First-principles data

We ran DFT-r2SCAN on CsNa2LiH4 [Cmcm] and found that its unsigned quadrupole coupling constant (QCC) of Na is 0.231 MHz, its Na NQR frequency ν_NQR (highest line) is 0.118 MHz, its zz component of the Li electric-field-gradient tensor in its principal axis system is 0.165 ×10²¹ V/m², its quadrupole asymmetry parameter for lithium is 0.49, its unsigned quadrupole coupling constant (QCC) of Li is 0.160 MHz and its Li NQR frequency ν_NQR (highest line) is 0.083 MHz.

We ran DFT-r2SCAN on HfIn [C2/m, monoclinic] and found that its unsigned quadrupole coupling constant (QCC) of In is 302 MHz and its In NQR frequency ν_NQR (highest line) is 49.9 MHz.

We ran DFT-r2SCAN on VMoGaC [P-3m1, trigonal] and found that its unsigned quadrupole coupling constant (QCC) of Mo is 1.32 MHz, its Mo NQR frequency ν_NQR (highest line) is 0.395 MHz, its zz component of the Ga electric-field-gradient tensor in its principal axis system is -13.0 ×10²¹ V/m², its quadrupole asymmetry parameter for gallium is 0.00, its unsigned quadrupole coupling constant (QCC) of Ga is 53.7 MHz and its Ga NQR frequency ν_NQR (highest line) is 26.8 MHz.

We ran DFT-r2SCAN on CaNi [Pnma] and found that its unsigned quadrupole coupling constant (QCC) of Ni is 9.83 MHz and its Ni NQR frequency ν_NQR (highest line) is 4.92 MHz.

We ran DFT-r2SCAN on Na4Ga3Ge3O12(BH4) sodalite and found that its unsigned quadrupole coupling constant (QCC) of Ga is 1.95 MHz, its Ga NQR frequency ν_NQR (highest line) is 0.974 MHz, its zz component of the Ge electric-field-gradient tensor in its principal axis system is 0.36 ×10²¹ V/m², its quadrupole asymmetry parameter for germanium is 0.00, its unsigned quadrupole coupling constant (QCC) of Ge is 1.71 MHz and its Ge NQR frequency ν_NQR (highest line) is 0.286 MHz.

We ran DFT-r2SCAN on MnGaAl3 [Imma, orthorhombic] and found that its unsigned quadrupole coupling constant (QCC) of Ga is 58.2 MHz and its Ga NQR frequency ν_NQR (highest line) is 29.5 MHz.

When Ni3AlB [P63/mmc, hexagonal] is calculated with DFT-r2SCAN, the unsigned quadrupole coupling constant (QCC) of Al is 11.7 MHz, the Al NQR frequency ν_NQR (highest line) is 3.51 MHz, the zz component of the B electric-field-gradient tensor in its principal axis system is 0.74 ×10²¹ V/m², the quadrupole asymmetry parameter for boron is 0.00, the unsigned quadrupole coupling constant (QCC) of B is 0.722 MHz and the B NQR frequency ν_NQR (highest line) is 0.361 MHz.

We ran DFT-r2SCAN on BaNiSi3 [I4mm] and found that its unsigned quadrupole coupling constant (QCC) of Ni is 4.22 MHz and its Ni NQR frequency ν_NQR (highest line) is 2.11 MHz.